We ran LDA on the (100) facet of NiRu₅Nb₄ (C2/m, #12) (13.4 Å slab) and found that its E_vac − EF is 3.59 eV.
When a (100) slab of Sc₄SiPS₂ (≈10 Å thick, Sc → Lu substitution at the outermost Sc sites) is calculated with PBEsol, the E_vac − EF is 3.55 eV.
We ran PBEsol on the (110) facet of CoCrTi₂ (P4/mmm, #123) (10.4 Å slab) and found that its E_vac − EF is 4.34 eV.
We ran HSE06 on the (11-20) surface of Zr4InSiC2 (P-6m2) (8.3 Å film) and found that its E_vac − EF is 2.82 eV.
When the (100) facet of AlAg₂ (P4/nmm, #129) (4.3 Å slab) is calculated with PBEsol, the E_vac − EF is 4.38 eV.
When the (112̄0) facet of Sn₃Ge₄C (P3m1, #156) (8.1 Å slab) is calculated with r²SCAN, the E_vac − EF is 4.65 eV.
When the (110) surface of UAs (Pm-3m) (9.8 Å film) is calculated with HSEsol, the E_vac − EF is 3.64 eV.
We ran vdW-DF-C09 on the (001) facet of Ta₂Ti₃C₄ (C2/m, #12) (13.0 Å slab) and found that its E_vac − EF is 3.40 eV.
When the (010) facet of AlZnZr₂ (Amm2, #38) (5.0 Å slab) is calculated with r2SCAN+rVV10+SOC, the E_vac − EF is 3.36 eV.
When C substituting for H in a sheet of LuHCl (1 in 8) is calculated with r2SCAN+rVV10 (remark: doubtful), the E_vac − EF is 3.85 eV.
We ran WC on the (100) facet of SnGe₃ (P2/m, #10) (13.6 Å thick hydrogen-passivated film) (remark: doubtful: a label or description may not fit the structure that was computed) and found that its E_vac − EF is 4.18 eV.
When the (101̄0) facet of CoIrNb (P6₃/mmc, #194) (10.9 Å slab) is calculated with r²SCAN, the E_vac − EF is 3.66 eV.
We ran vdW-DF3-opt2 on the (110) surface of Zr4PdAu (P4/mmm) (9.3 Å film) and found that its E_vac − EF is 3.97 eV.
When the (10-10) surface of Mg3Y3Au2Cu (P-62m) (6.5 Å film) is calculated with WC, the E_vac − EF is 2.57 eV.
We ran TM on the (010) surface of SrMg5In2 (Immm) (8.7 Å film) and found that its E_vac − EF is 3.45 eV.
When the (100) facet of Mo₂V₇ (C2/m, #12) (9.0 Å slab) is calculated with SCAN+rVV10, the E_vac − EF is 3.95 eV.
When the (100) facet of CuPtW (P4/nmm, #129) (5.5 Å slab) is calculated with HSE06, the E_vac − EF is 4.59 eV.
When the (100) facet of AlIr₂ZrCa (I4̄m2, #119) (6.3 Å slab) is calculated with LDA, the E_vac − EF is 3.43 eV.
We ran r2SCAN+D3(BJ)-ATM+SOC on the (110) surface of LiNbOsSn (F-43m) (11.1 Å film) and found that its E_vac − EF is 3.93 eV.
We ran r²SCAN on a 2D slab of Si₂Te and found that its E_vac − EF is 4.17 eV.
When a (100) slab of PdRhAs (~8 Å thick, indexed on the ordered crystal's axes, outermost Rh replaced by Ir) is calculated with PBEsol, the E_vac − EF is 4.97 eV.
We ran r²SCAN on the (100) facet of Ir₅Ru (Cmmm, #65) (7.6 Å slab) and found that its E_vac − EF is 5.55 eV.
We ran PBEsol on the (112̄0) facet of CuNi₂Ru (R3m, #160) (5.1 Å slab) and found that its E_vac − EF is 4.58 eV.
We ran v2-sregTM on a (110) slab of In₅Ag (≈9 Å thick, In → Cd substitution at the outermost In sites) and found that its E_vac − EF is 4.13 eV.